DFT results

Task: estimate the DFT (r2SCAN) result for the C_Si-B_Si complex in 4H-SiC (4H polytype, charge +1, C1 symmetry, local vibrational mode: the 3rd highest of 5 found about its light atoms, mostly of atoms other than the defect's C and B, in a phonon gap) (remark: the structure may be metastable in r2SCAN; the structure changed as it relaxed; further local modes may be missing).
Answer: fraction of the mode's kinetic energy on one C atom 1.85 Å from the defect C atom 0.36, fraction of the mode's kinetic energy on one C atom 1.62 Å from the defect C atom 0.11, kinetic energy fraction of the mode localized on the larger contributor of the 2 C neighbors at 1.63 Å from the defect B 0.07, fraction of the mode's kinetic energy on one C atom 1.64 Å from the defect C atom 0.06, lower of the kinetic energy distribution (KED) fractions for the 2 carbon atoms 1.63 Å from the defect's boron 0.04 and fraction of the mode's kinetic energy on one C atom 1.50 Å from the defect C atom 0.03

Q: What does DFT (r2SCAN) give for the Li_i-C_Si complex in low quartz (SiO2) (charge 0, C1 symmetry, local vibrational mode: the 3rd highest of 3, in a phonon gap) (remark: may lie within the host's longitudinal optical band)?
A: The fractional contribution to the kinetic energy of the mode from one oxygen atom located 1.41 Å from the defect carbon is 0.39, the mode kinetic energy fraction on the larger contributor of 2 nearby Si atoms is 0.23, the fraction of the mode's kinetic energy localized on the defect's C atom is 0.13, the normalised kinetic energy distribution (KED) weight of the Si atom contributing less to the mode out of 2 nearby is 0.07, the fractional contribution to the kinetic energy of the mode from one oxygen atom located 1.33 Å from the defect carbon is 0.06 and the fractional contribution to the kinetic energy of the mode from one oxygen atom located 1.36 Å from the defect carbon is 0.03.